DFT results

| compound | system | theory | remark | BDE at 0 K [eV] |
|---|---|---|---|---|
| removal of one bromine atom from an isolated RuCl2Br2 molecule to leave RuCl2Br | - | PBE0-D3(BJ)//ωB97X-D3(BJ) | not checked against measurements | 1.97 |
| removal of one oxygen atom from an isolated AlOCl2 molecule to leave AlCl2 | - | ωB97M-V//ωB97X-D3(BJ) | not checked against measurements | 4.64 |
| gas-phase dissociation NEtMe2 → NEtMe + CH3 | parent molecule: ethyldimethylamine | CCSD(T)//ωB97X-D3(BJ) | not checked against measurements | 3.26 |
| gas-phase dissociation AlHMe → AlH + CH3 | - | PBE0-D3(BJ)//ωB97X-D3(BJ) | not checked against measurements | 2.07 |
| removal of one chlorine atom from an isolated HfCl3(O2CH) molecule to leave HfCl2(O2CH) | - | r2SCAN-D4//ωB97X-D3(BJ) | not checked against measurements | 5.20 |
| gas-phase dissociation SiMe2Cl2 → SiMeCl2 + CH3 | - | PBE0-D3(BJ)//ωB97X-D3(BJ) | not checked against measurements | 3.84 |
| removal of one hydrogen atom from an isolated GaH3(CO) molecule to leave GaH2(CO) | - | CCSD(T)//ωB97X-D3(BJ) | not checked against measurements | 3.30 |
| bond scission in a free Os(OH) molecule yielding Os and OH | - | r2SCAN-D4//ωB97X-D3(BJ) | not checked against measurements; includes a large, rough spin-orbit shift | 4.00 |
| gas-phase dissociation AlH(OSiMe3) → AlH + OSiMe3 | - | ωB97M-V//ωB97X-D3(BJ) | not checked against measurements | 4.10 |
| the gas-phase dissociation WO2I → WO2 + I | - | B2GP-PLYP-D3(BJ)//ωB97X-D3(BJ) | not checked against measurements | 3.62 |
| removal of one chlorine atom from an isolated IrFCl2 molecule to leave IrFCl | - | PBE0-D3(BJ)//ωB97X-D3(BJ) | not checked against measurements | 2.62 |
| the gas-phase dissociation SiMe2(OSiMe3)2 → (CH3)2SiOSi(CH3)2OSi(CH3)3 + CH3 | parent molecule: octamethyltrisiloxane | ωB97M-V//ωB97X-D3(BJ) | not checked against measurements | 4.10 |
| gas-phase dissociation SnMe(NMe2)3 → Sn(NMe2)3 + CH3 | - | PBE0-D3(BJ)//ωB97X-D3(BJ) | not checked against measurements | 2.52 |
| the gas-phase dissociation Zr(NMe2)(OH)3 → Zr(NMe2)(OH)2 + OH | - | ωB97M-V//ωB97X-D3(BJ) | not checked against measurements | 5.35 |
| gas-phase dissociation Hf(NEtMe) → Hf + NEtMe | - | ωB97M-V//ωB97X-D3(BJ) | not checked against measurements; an atom's spin-orbit lowering may be too small | 3.83 |
| gas-phase dissociation AlMe2(nBu) → AlMe2 + nBu | - | B2GP-PLYP-D3(BJ)//ωB97X-D3(BJ) | not checked against measurements | 3.28 |